DFT results

Task: estimate the PBE0-D3(BJ)/SMD//B3LYP-D4 result for Si-N bond breaking by acid hydrolysis (H3O⁺ in water, Si3N4 cluster model Si(NHSiH3)F2-NHSiH3) (extra explicit waters: 3, etchant: 1 M, mechanism: associative) (remark: this method missed its lab check; in ωB97M-V/SMD it lies below a neighboring minimum, so is no barrier from that side).
Answer: Gibbs free energy of the second transition state (H transfer) relative to the separated reactants at 25 °C 19.0 kJ mol⁻¹

Task: estimate the optB88-vdW//rev-vdW-DF2 result for the reaction SiH2OCH3* → SiHOCH3* + H* on Si-terminated TaSi2(10-12) (remark: not checked against measurements; the surface itself rearranges).
Answer: ΔrE for separately adsorbed species -0.04 eV

Q: What does r2SCAN+rVV10 give for an O atom (in C4H12HfO4; bonded to C and Hf; one of 3 alike) of reacted Hf(OMe)4 (split into C3H9HfO3 (on O) and CH3O (on Si)) on amorphous SiO2 bearing 4.1 fluorine atoms per square nanometer (coverage 0.69 × 10¹⁴ cm⁻²) (remark: one small patch, and a learned potential made the glass; the surface is metastable, as it has a lower form; other products may be lower)?
A: The d_O-C is 1.42 angstrom, the d_O-Hf is 1.95 angstrom and the height above the topmost non-hydrogen atom of the adsorbate-free surface is -1.0 angstrom.

Q: What does r2SCAN+rVV10 give for β-Si3N4(0001) (F: 6.0 nm⁻², NH: 6.0 nm⁻²) plus 4.0 adsorbed HF per nm² (A = 1.50 nm² per surface cell) (remark: a rebuilt layer, which a real surface needn't reach)?
A: The mean net atomic charge (Bader) of added H with 1 N neighbours is 0.42 e and the mean H-N bond distance for added H coordinated to 1 N is 1.009 angstrom.

Task: estimate the HSE06+rVV10 on r2SCAN+rVV10 geometries result for lone Nb atom on a substrate-free pristine 1T-HfS2 single layer (adsorption site, 48-atom periodic sheet).
Answer: energy of the highest occupied state referenced to the atom-side vacuum level -5.49 eV and lowest unoccupied level relative to vacuum on the atom side -4.72 eV

Q: What does r2SCAN give for an O atom (bonded to 1 In and 2 Ga; 3.18 Å from the defect) at an O vacancy holding one H (charge -1; as H on metal; the missing O was bonded to 2 In and 1 Ga; nearest metals Ga at 1.5 Å, In at 2.0 Å, In at 2.4 Å, Ga at 3.0 Å and Ga at 3.4 Å) in amorphous InGaO_x (In/Ga = 1/2) (remark: such values missed their lab check; a learned potential made the glass; metals trap two of the electrons, and in HSE06 such forms are almost never as stable as charge +1)?
A: The ¹⁷O quadrupolar coupling constant C_Q is 4.91 MHz and the EFG asymmetry parameter η is 0.46.

Task: estimate the B3LYP-D4/C-PCM with no outer waters result for the aqueous species Co(C6H5N3)(H2O)5²⁺ (octahedral, quartet, ligand bound by 1 ring N, protonated at ring N; ligand, in any protonation state: benzotriazole).
Answer: r(O–H) for the most positive H 0.971 angstrom, ZPVE 608.3 kJ mol⁻¹ and number of atoms coordinated to Co 6

Q: What does r2SCAN ΔSCF give for Cu_i in 4H-silicon carbide (4H polytype, charge +1, atom: C with 4 Si at 1.85 to 1.99 Å and 1 Cu at 1.96 Å, 2.0 Å from the defect) (remark: such values missed their lab check)?
A: The C 1s binding energy shift with respect to the corresponding site in the pristine bulk is 0.87 eV, the C 1s core-level shift with respect to the site-averaged pristine bulk value is 0.90 eV, the initial-state C 1s binding-energy shift with respect to the corresponding site in the pristine crystal is 1.07 eV and the final-state contribution to the C 1s core-level shift relative to the same site in the perfect crystal is -0.20 eV.

Task: estimate the RPBE//rev-vdW-DF2 result for CH2CC* dissociation to CHCC* + H* at the (111) surface of nickel (remark: not checked against measurements).
Answer: ΔrE for separately adsorbed species 0.32 eV

Task: estimate the CCSD(T)//ωB97X-D3(BJ) result for the gas-phase dissociation InMeEt → InMe + C2H5 (remark: not checked against measurements).
Answer: 0 K bond dissociation energy 0.84 eV

Task: estimate the RPBE ΔSCF on r2SCAN+rVV10 geometries result for a Cl atom (in Cl4Mo; bonded to Mo, and to 2 Ru of the surface; one of 2 alike) of the adsorbed product of the step MoCl5 → MoCl4* + Cl* on bare (0001)-oriented ruthenium surface (coverage 0.99 × 10¹⁴ cm⁻²) (remark: not checked against measurements; the product may have lower forms).
Answer: chemical shift of the chlorine 2p3/2 binding energy relative to chlorine bonded to hydrogen in HCl vapour, corrected by adding the work function of the adsorbate-free surface -3.47 eV

Task: estimate the rev-vdW-DF2 result for the surface reaction SiCl2CH3* → SiClCH3* + Cl* on the Si-terminated PtSi(011) surface (axes b < a < c) (remark: not checked against measurements).
Answer: ΔrE for separately adsorbed species -0.22 eV

Q: What does CCSD(T)//ωB97X-D3(BJ) give for the gas-phase dissociative ionization e⁻ + InMe(OH2) → In(OH2)⁺ + CH3 + 2 e⁻ (remark: not checked against measurements)?
A: The thermochemical threshold at 0 K is 7.33 eV.

Task: estimate the PBEsol result for the (5 -1 1) surface plane of cubic nickel monoaluminide (NiAl) (Pm-3m, #221) (unreconstructed, vicinal to Al-ended (100), second lowest-energy edge termination in PBEsol at midway chemical potentials, whose least coordinated atom is Al with 6 neighbours, stoichiometric) (remark: not checked against measurements).
Answer: surface energy (chemical potentials midway between the pure elements' limits) 2.25 J/m²

Task: estimate the PBE0-D3(BJ)//ωB97X-D3(BJ) result for dissociative ionization of gaseous SeOF into SeF + O⁺ + 2 e⁻ by electron impact (remark: not checked against measurements).
Answer: thermochemical threshold at 0 K 18.18 eV

Task: estimate the RPBE result for Cl-segregated Cu(111)/Ti(0001) coincidence interface (one solute atom per 0.66 nm², with Ti strained -0.6% and -0.6% to fit a 4:3 surface-cell match at 30° rotation) (remark: the same calculation in r2SCAN missed its lab check; an idealized interface, with no sites tried inside the Ti; a lower, rearranged form isn't counted; the conductor would break within itself first).
Answer: solute-induced change in the work of separation per solute atom in the Rice-Wang model, solute on the Ti side after fracture (negative = embrittling) -3.82 eV

Task: estimate the r2SCAN result for wurtzite GaN with Sc on 25% of the cation sites, with the dopants filling adjacent basal planes in turn (stress-free, Ga36Sc12N48 cell) (remark: not checked against measurements).
Answer: longitudinal acoustic velocity along c (open circuit) 7.83 km/s

Q: What does HSE06 give for Zn_i in cubic ordered In0.75Al0.25As (P-43m, #215) (alloy with ordered site occupancies)?
A: The shortest Zn–As bond length, q = +2 is 2.55 angstrom.

Q: What does B2GP-PLYP-D3(BJ)//ωB97X-D3(BJ) give for the gas-phase dissociation HfF4(NCMe) → HfF3(NCMe) + F (NCMe: acetonitrile) (remark: not checked against measurements)?
A: The 0 K bond dissociation energy is 6.60 eV.

Q: What does PBEsol ΔSCF on r2SCAN+rVV10 geometries give for a Hf atom (in C6H18HfN3; bonded to 3 N, and to 2 O of the surface) of the adsorbed product of the step O-H* + HfCp(NMe2)3 → O-Hf(NMe2)3* + CpH on surface-hydroxylated m-HfO2(-111) (2.3 OH_t and 2.3 OH_br per nm²) (coverage 0.76 × 10¹⁴ cm⁻²) (remark: its lab check passed, but had no case like this; the product may have lower forms; less sure for a transition metal in a compound)?
A: The EB(Hf 4f7/2) − EB(substrate Hf 4f7/2) is -0.67 eV.

Q: What does r2SCAN give for an O atom (bonded to 1 In, 1 Ga and 1 Zn; 2.93 Å from the defect) at an O vacancy (charge +2; the missing O was bonded to 2 In, 1 Ga and 1 Zn; nearest metals In at 2.3 Å, Zn at 2.4 Å, In at 2.5 Å, Ga at 2.8 Å and Zn at 3.3 Å) in amorphous InGaZnO4 (remark: not checked against measurements; a learned potential made the glass; without the cell's charged background, about 0.2 eV higher per unit of positive charge; with the core hole its sign may differ)?
A: The initial-state O 1s core-level binding energy shift relative to the O average in the defect-free film is -0.44 eV and the ΔEB(O 1s, initial state) with respect to the same site in the defect-free cell is 0.22 eV.

Task: estimate the r2SCAN+rVV10//rev-vdW-DF2 result for the reaction cyclo[C(CH2CH3)CH2CH2CH2CHCH]* → cyclo[C(CH2CH3)CH2CH2CHCHCH]* + H* on Mo(110) (remark: the same calculation in rev-vdW-DF2 missed its lab check).
Answer: forward barrier Ea,fwd, referenced to the adsorbed reactant 0.28 eV

Task: estimate the B3LYP-D4/C-PCM with no outer waters result for the aqueous species VF3(H2O)3⁺ (octahedral coordination, spin doublet).
Answer: r(O–H) for the most positive H 0.975 angstrom, ZPVE 214.9 kJ mol⁻¹ and number of atoms coordinated to V 6

Q: What does r2SCAN on HSE06 geometries give for interstitial Ta in diamond cubic Si (Fd-3m) (charge +1, spin 1, about C3v symmetry, nucleus: Ta with 10 Si at 2.44 to 2.81 Å, part of the defect and with the most spin) (remark: transition-metal guests' couplings missed their lab check; the ground state is unsure; sensitive to the k-mesh; the orbital term is left out, and may be large; the isotropic part lacks core polarization; in a test radical the isotropic part was over 25% off the all-electron value)?
A: The ¹⁸¹Ta anisotropic hyperfine parameter b (A∥ = a + 2b) is -8.26 MHz.